First-principles data

SnSi3C2Ge2 [Pm, no. 6], +1.2% shear, axes [001] and [010] | DFT-LDA | elastic strain energy 0.418 meV per atom | σ_shear 0.742 GPa
Fe2Ni [P-3m1, no. 164], -1.2% biaxial strain parallel to (0001) | CHGNet 0.3.0 (machine-learned potential) | elastic strain energy 2.218 meV per atom | avg. in-plane stress (+ = tension) -2.568 GPa